DFT results

1. Ca$_{4}$ZrPd$_{5}$ [P4/mmm]: PET-MAD-S 1.6 (machine-learned potential) frequency of the lowest Γ-point optical mode (negative values denote imaginary frequencies) 34.82 1/cm
2. YZr2N3 [I4/mmm], O substituting for N (next to 1 Y and 5 Zr), 1 in 15: GAM (remark: doubtful) substitution energy -2.1 eV
3. HfTaNiSi$_{2}$ [C2/m], (0 1 0) slab, 7.6 Å thin film: DFT (PBEsol) DOS near E$_{F}$ (about ±0.2 eV) 0.644 states/eV per atom
4. Ba$_{2}$Bi [I4/mmm], (1 0 0) slab, 5.2 Å thin film: DFT-LDA (remark: doubtful: it includes the strain energy of another functional's geometry) surface energy 0.6 J m⁻²
5. TaW$_{6}$Mo [P4/mmm], Zr replacing Ta ($\mathrm{Zr_{Ta}}$), 1/4 substitution: r²SCAN+SOC substitution energy 0.8 eV
6. TaPt$_{12}$Al$_{3}$ [P4/mmm], neutral B interstitial ($\mathrm{B_{i}}$), 32-atom supercell, referenced to the pure elements: r2SCAN meta-GGA energy of formation 1.5 eV
7. Mg4PtSn [R-3m]: DFT (PBEsol) formation energy -0.4 eV per atom
8. Pt$_{3}$NiO$_{8}$ [R-3m], two-dimensional (2D) nanosheet, 2-layer slab: r²SCAN+rVV10 ionization potential 7.6 eV